Computed values

- nitrided SiO<sub>2</sub>/Si<sub>0.75</sub>Ge<sub>0.25</sub>(110) (strained to Si), Si dangling bond (backed by two Si and one Ge) (charge -1; 0.3 Å into the Si0.75Ge0.25 from the interface; nearest its centre are Si at 0.0 Å, Si at 2.3 Å and Si at 2.4 Å) in a stack: PBEsol on HSE06 geometries (remark: atoms' shifts narrowly missed their lab check; one small model of the interface) initial-state contribution to the defect-induced Si 2p binding-energy shift ΔE<sub>B</sub>, averaged over 2 atoms at a distance of 4.1 Å from the defect center -0.36 eV, O 1s ΔBE due to the defect (initial state, single atom, r = 4.1 Å from the defect centre) -0.32 eV
- amorphous Si3N4 with 4.3 NH2 and 4.3 NH per nm², etch step (*N)2(*NH)SiF + H2O(g) → (*N)2SiF(OH)···*NH2 (H2O adding across the Si-N back bond (to *NH)), at the Si that starts bonded to F at 1.61, N at 1.70, N at 1.78 and N at 1.82 Å, 1.16 nm² cell: transition-state theory on HSE06-D3(BJ)//r²SCAN+rVV10 (remark: r2SCAN+rVV10 missed its lab check on barriers; its edge-sharing tetrahedra may be unusually reactive; one patch of a glass that a learned potential made; one site of one small amorphous model; the surface is metastable, as it has a lower form) log10 of the forward rate per vacant site (s⁻¹) from the gas at a reactant partial pressure of 1 Torr and 25 °C -26.2, log10 of the forward rate per vacant site (s⁻¹) from the gas at a reactant partial pressure of 1 Torr and 250 °C -14.2, log10 of the forward rate per vacant site (s⁻¹) from the gas at a reactant partial pressure of 1 Torr and 600 °C -7.7, log₁₀[k(25 °C)/s⁻¹] for reaction from the adsorbed complex -25.6, log₁₀[k(250 °C)/s⁻¹] for reaction from the adsorbed complex -9.3, log₁₀[k(600 °C)/s⁻¹] for reaction from the adsorbed complex -0.6
- pristine RuAl(110), Cl atom (in Cl4Ta; bonded to Ta, and to 2 Ru of the surface) of reacted TaCl5 (split into Cl4Ta (on Al and Ru) and Cl (on Al and Ru)), coverage 1.00 per nm²: RPBE ΔSCF on r²SCAN+rVV10 geometries (remark: not checked against measurements; other products may be lower) ΔE<sub>B</sub>(Cl 2p3/2) + Φ(adsorbate-free surface), relative to the average over 5 Cl bonded to Ta in gaseous TaCl<sub>5</sub> -2.51 eV
- amorphous Si4O5N2, reaction Si-N + H2 → Si-H + H-N of one molecule with one Si-N bond, at one 1.73 Å bond picked as typical, with the attacked Si bonded to 2 O and 2 N, and the leaving N to 3 Si at angles of 131° and 131° to the bond: rev-vdW-DF2 on r²SCAN+rVV10 geometries (remark: the same calculation in r2SCAN+rVV10 missed its lab check on reaction energies; a learned potential made the glass; the attacked bond doesn't fully break) ΔE<sub>r</sub> with respect to the isolated gas molecule and the empty glass host (exothermic if < 0) 1.52 eV
- KTO (KTaO<sub>3</sub>) [Pm-3m], cubic perovskite structure, in shear on (001) along [110], other stresses relaxed: DFT-r2SCAN (remark: not checked against measurements; in r2SCAN an instability sets in before the peak) engineering shear strain γ at the ideal shear strength 42 %
- α-cristobalite SiO2(101) with 4.9 single silanols per nm², band of the Si-O stretch of O bonded to Mo and Si (mixed with the Mo-O stretch of O bonded to Mo and Si; one mode per cell) at the reacting site after the step O-MoCl4* + H2S → O-MoCl3(SH)* + HCl (earlier: MoCl5 binds at O-H and loses Cl as HCl), 1.6 nm² cell: DFT-PBEsol (remark: such values missed their lab check in r2SCAN+rVV10; the product may have lower forms) wave number (harmonic) 949 1/cm
- BN [F-43m], vanadium (V, which isn't a vacancy) on B's site, charge -1, spin 3/2, about C3v symmetry, nucleus: N with 4 B at 1.53 to 1.57 Å, 4.03 Å from the atom with the most spin, mean of 3 alike: DFT-HSE06 ¹⁴N principal hyperfine coupling constant (smallest in magnitude) 4.00 MHz, ¹⁴N principal hyperfine coupling constant (middle by magnitude) 4.02 MHz, A(¹⁴N) principal value (largest in magnitude) 4.52 MHz, core-polarization contribution to the ¹⁴N isotropic hyperfine coupling constant -0.02 MHz
- aqueous Si-C bond breaking with water as the reactant (Si(OH)<sub>3</sub>-CH<sub>2</sub>SiH<sub>3</sub> cluster for SiC or SiCO), 6 further explicit waters, in pure water, associative path: LC-ωPBE-D3(BJ)/SMD//B3LYP-D4 (remark: this method missed its lab check) ΔG‡ at 25 °C (maximum rise in G from the reactants or any prior minimum) 185.3 kJ mol⁻¹, log10 k (Eyring, per bond, k in s⁻¹, 25 °C, pure water) -19.7
- amorphous In-Ga-Zn oxide (In:Ga:Zn = 4:1:1), In atom (bonded to 5 O; 3.12 Å from the defect) at interstitial H (charge +1; as a hydroxyl; nearest metals Zn at 2.4 Å, Ga at 2.5 Å, In at 2.6 Å, In at 2.8 Å and In at 2.9 Å): DFT-r2SCAN (remark: such values missed their lab check, which had only other elements; a learned potential made the glass) C_Q(¹¹⁵In) 105 MHz, quadrupolar asymmetry 0.71
- Pca2₁ ZrO<sub>2</sub>:N (3.12% anion-site substitution, 1.56% of O sites vacant for charge compensation), clamped to the polar phase's (001) plane at 0% biaxial strain, in its own lowest orientation, Zr32O61N2 cell: HSE06 on r²SCAN+rVV10 geometries (remark: not checked against measurements) energy of the highest filled state with respect to the polar Pca2_1 film's, with the anions as the alignment reference 0.00 eV, conduction-band-minimum shift from the polar Pca21 film's value, anion-aligned 0.00 eV
- (111) surface of silicon with every outermost atom terminated by a single hydrogen atom, etch step (*Si)SiBr3 + HBr(g) → *SiH + SiBr4(g) (HBr breaking the last Si-Si back bond; once the site has reacted with 2 HBr), 1.15 nm² cell: RPBE//r²SCAN+rVV10 (remark: not checked against measurements) adsorption energy E<sub>ads</sub> before reaction (negative = exothermic) 0.03 eV
- O vacancy with added N near the amorphous SiO<sub>2</sub>/amorphous InGaZnO<sub>4</sub> interface, 6.4 Å into the amorphous InGaZnO4 from interface 1: DFT-HSE06 (remark: one site in one model; a nearby site is lower; a lower state of another sort isn't counted; a lower structure may be missing; the defect moves or rebonds away from this site; includes a wider rearrangement of the stack; an unsure charge correction; not checked against measurements) reaction energy of passivation with N<sub>2</sub> as the atomic reservoir, E<sub>F</sub> at midgap of amorphous InGaZnO<sub>4</sub> (negative if exothermic) -1.10 eV, ΔE<sub>pass</sub> for NH<sub>3</sub> → passivated defect + 3/2 H<sub>2</sub>, E<sub>F</sub> at midgap of a-InGaZnO<sub>4</sub> (negative = exothermic) 0.01 eV
- the reaction AlCl3* → AlCl2* + Cl* on Al/Sc-terminated Al3Sc(111) precovered with 16.4 Al per nm², 1.16 nm² cell: harmonic transition-state theory on RPBE//rev-vdW-DF2 (remark: the surface itself rearranges; an adsorbed state may be short-lived; may be too fast, as any rise to the separated fragments isn't counted; further bonds break past the saddle) decadic logarithm of the forward rate coefficient in s⁻¹ at 200 °C 8.4, decadic logarithm of the forward rate coefficient in s⁻¹ at 300 °C 9.2, decadic logarithm of the forward rate coefficient in s⁻¹ at 400 °C 9.8
- near-interface V_P, fully strained (pseudomorphic) In<sub>0.5</sub>Ga<sub>0.5</sub>P on GaAs(001), 3.5 Å into the In0.5Ga0.5P from interface 1, at a site bonded to 2 Ga + 2 In: TASK (remark: one site in one model; the same calculation in HSE06 missed its lab check) E(+1/0) − E<sub>V</sub>, with E<sub>V</sub> of GaAs 0.70 eV, E(0/-1) − E<sub>V</sub>, with E<sub>V</sub> of GaAs 0.81 eV
- clean (110) surface of tungsten, band of the antisymmetric N-C stretch of CH3 bonded to N (mixed with the rock of CH3 bonded to N; the lower in wavenumber of 2 such; one mode per cell) at the reacting site after the step SiMe3(NMe2) → SiMe3* + NMe2*, 1.1 nm² cell: rev-vdW-DF2 (remark: not checked against measurements; the product may have lower forms) infrared intensity per cell for polarization perpendicular to the surface 0.0 km/mol
- wurtzite aluminum nitride, Li-Sc pair (LiAl–ScAl), charge -1, spin 1/2, about Cs symmetry, nucleus: Al with 4 N at 1.88 to 1.91 Å, 2.92 Å from the atom with the most spin: DFT-HSE06 (remark: the isotropic part lacks core polarization) isotropic component of the aluminum-27 hyperfine interaction 7.38 MHz, ²⁷Al anisotropic hyperfine constant b (A∥ = a + 2b) 0.35 MHz
- silicon carbide (SiC) [F-43m], in biaxial tension in (110), equal strains in the plane, free along its normal: RPBE average in-plane true stress at 0.8% biaxial strain 4.14 GPa, average in-plane true stress at 2% biaxial strain 9.92 GPa, average in-plane true stress at 4% biaxial strain 18.4 GPa, average in-plane true stress at 6% biaxial strain 25.4 GPa, average in-plane true stress at 8% biaxial strain 31.0 GPa, average in-plane true stress at 10% biaxial strain 35.3 GPa
- pristine NiO(100) surface, ligand transfer O* + SOCl2 → O-SOCl* + Cl*, which hands Cl to a top Ni atom (originally bonded to 5 O), 1.38 nm² cell: RPBE//r²SCAN+rVV10 (remark: not checked against measurements; a higher saddle may lie on the way; the saddle covers only a later part of the step; the saddle covers only part of the step; the saddle may be that of another motion) E<sub>b</sub>,rev 0.10 eV
- a Mo vacancy near the interface of amorphous HfO2 on monolayer MoS2, 3.1 Å into the monolayer MoS2 from interface 2, at a site bonded to 6 S: HSE06+D3(BJ) (remark: one site in one model; a broken-symmetry spin state) total spin moment in charge state +2 0.00 μB, closest S–S distance across the vacancy at charge +2 2.03 angstrom, highest Hirshfeld atomic spin density, on Mo, q = +2 -0.30 μB
- the reaction Al(N(CH3)2)(MeCp)* → Al(N(CH3)2)* + (MeCp)* on Al-terminated D023-ZrAl3(110): harmonic transition-state theory on rev-vdW-DF2 (remark: this method missed its lab check on barriers) decadic logarithm of the forward rate coefficient in s⁻¹ at 200 °C 6.4, decadic logarithm of the forward rate coefficient in s⁻¹ at 300 °C 7.5, decadic logarithm of the forward rate coefficient in s⁻¹ at 400 °C 8.3, log10 k<sub>b</sub> (s⁻¹ per site, unit coverages) at 300 °C 11.0
- non-crystalline Ga-Zn oxide of metal composition Ga:Zn = 5:1, Ga atom (bonded to 4 O and 1 H; to 4 O without the defect; 1.81 Å from the defect) at an O vacancy with one H 2.1 Å away (charge -1; as H on metal; the missing O was bonded to 3 Ga; the metals nearest to the vacant site are Ga at 1.5 Å, Ga at 1.7 Å, Ga at 2.5 Å, Ga at 3.5 Å and Zn at 3.5 Å): LAK on r²SCAN geometries (remark: such values missed their lab check; a learned potential made the glass; metals trap two of the electrons) quadrupole interaction constant C_Q of the ⁷¹Ga nucleus -17.6 MHz
- titanium disilicide (TiSi<sub>2</sub>) [Cmcm], Pd diffusing by the vacancy mechanism, on Ti's site, paired with a vacancy of Ti, axes a < c < b: DFT-r2SCAN q<sub>Bader</sub>(Pd) at the transition state -1.02 e, transition-state palladium magnetic moment 0 μB, relaxation volume ΔV<sub>rel</sub> at the transition state 8.1 Å³, closest Pd-Si contact in the saddle-point configuration 2.32 angstrom, closest Pd-Ti contact in the saddle-point configuration 2.95 angstrom
- non-crystalline In-Zn oxide of metal composition In:Zn = 1:3, Zn atom (bonded to 4 O; 2.94 Å from the defect) at interstitial H (charge -1; as a hydroxyl; nearest metals In at 2.6 Å, Zn at 2.7 Å, In at 2.7 Å, Zn at 2.9 Å and Zn at 2.9 Å): DFT-r2SCAN (remark: not checked against measurements; a learned potential made the glass; it may ionize in a larger cell; metals trap two of the electrons, and in HSE06 such forms are almost never as stable as charge +1; includes a lasting rearrangement of the glass; without the cell's charged background, about 0.2 eV higher per unit of positive charge; with the core hole its sign may differ) Zn 1s binding energy shift without final-state effects, relative to the Zn average in the defect-free film -0.22 eV, Zn 1s binding energy shift in the initial-state approximation, relative to the same atom without the defect -0.07 eV
- ferroelectric orthorhombic hafnia, Si-O pair (Si<sub>Hf</sub>–O<sub>i</sub>), charge +1, spin 1/2, about C1 symmetry, nucleus: O with 4 Hf at 2.10 to 2.27 Å, 3.47 Å from the atom with the most spin: DFT-HSE06 (remark: the electron may be partly the host's own) isotropic hyperfine interaction with the oxygen-17 nucleus -8.24 MHz, ¹⁷O dipolar hyperfine coupling T (A∥ = a<sub>iso</sub> + 2T) -4.97 MHz, C<sub>Q</sub>(¹⁷O) -1.38 MHz, η<sub>EFG</sub> 0.53, Voronoi atomic spin population ρ 0.027 electrons, site-projected net spin of s character (PAW sphere) 0.001 electrons